Simulation summary

Crystal & Space group & Functional & Remark & Mixing energy relative to MgIn3 and MgAl3 in the I4/mmm structure [meV atom⁻¹] \\
\hline
Mg2Al3In3 & C222 & PET-OMat-S (machine-learned potential) & doubtful & 77.73 \\